Computed values

Bi1 In1 O6 Te1 (#163) was studied in r2SCAN meta-GGA, where its volume per atom equals 13.8 A^3/atom. As1 Bi1 Cl4 Cs10 S8 (#44) was studied in HSEsol, where its bandgap calculated with spin–orbit coupling (SOC) equals 2.44 eV, its mass density equals 3.50 g/cc and its formation energy with respect to competing phases equals 75 meV/atom. Ba1 Sb2 (#11) was studied in r2SCAN+rVV10, where its surface energy of the most stable facet and termination equals 0.46 J m-2 and its work function Φ for the most stable facet and termination equals 3.39 eV. The (101) facet of B2 N4 Nd3 (#71) was studied in GGA-PBEsol, where its workfunction equals 2.51 eV.